Calculated properties

hybrid DFT (HSE06) run on tetragonal Al2 S2 Te1 in I4₁md, tetragonal finished: single-crystal elastic constant C33 = 53.40 GPa, single-crystal elastic constant C44 = 22.80 GPa, frequency of the highest optical mode at Γ in the computed cell = 482.1 cm^-1, isotropic Poisson ratio (VRH) = 0.207, polycrystalline P-wave velocity = 4.274 km/s, polycrystalline transverse sound velocity = 2.597 km/s
DFT-PBEsol run on CdY2PbO6 in R3 finished: single-crystal elastic constant C33 = 152.9 GPa, single-crystal elastic constant C44 = 45.86 GPa, isotropic Poisson ratio (VRH) = 0.343, polycrystalline P-wave velocity = 5.278 km/s, polycrystalline transverse sound velocity = 2.581 km/s, Debye temperature from elastic constants = 356.4 K